Computed values

Within r2SCAN+rVV10, CoAu3 (Pm-3m) (remark: not the ground state) is found to have a density of states within about 0.2 eV of the Fermi level of 0.333 states/eV per atom, a mean Fermi velocity of 7.717 10⁵ m/s and a largest spin moment on one atom of 2.031 μB.
AgNi2IO6 (R3) (biaxial ε_∥ = +2%, (0001) plane) was studied in GGA-PBEsol (remark: not the ground state), where its magnetic moment equals 0.40 μB/atom.
Within r2SCAN+D3(BJ), C14H10N4S4 (C2/m) (uniaxial strain ∥ [001]: -2.4%) is found to have a density of states within about 0.4 eV of the Fermi level of 0.168 states/eV per atom, an energy relative to the unstrained cell of 1.106 meV/atom and a uniaxial stress, positive in tension of -1.585 GPa.
Within r2SCAN+D4, C2N2O3 (Pnma) is found to have a calculated band gap of 2.93 eV.
Ca4Ga3Ge (Pmm2) was studied in vdW-DF2 (remark: doubtful: it includes the strain energy of another functional's geometry), where its formation energy equals -0.56 eV/atom.
ordered Cu3Si0.5Ge0.5 (Pmm2) (-3% [100] uniaxial strain, lateral dimensions fixed) was studied in LDA (VWN), where its density of states within about 0.2 eV of the Fermi level equals 0.268 states/eV per atom.
Mg2SiS4 (P-3m1) (uniaxial strain ∥ [11-20]: -1%) was studied in GGA-PBEsol, where its volume equals 19.6 Å³/atom.
ZrHf4Co (P4/mmm) (uniaxial strain ∥ [001]: -1.2%) was studied in SCAN+rVV10, where its density of states within about 0.2 eV of the Fermi level equals 1.064 states/eV per atom.